Computed values

CoAgRb2Cl6 [P4/mmm, No. 123] by r2SCAN+U+rVV10 → total magnetic moment per atom 0.00 μ_B/atom
Mn2GeN4 [Fd-3m] by DFT (r2SCAN) → total magnetic moment per atom 0.00 μ_B/atom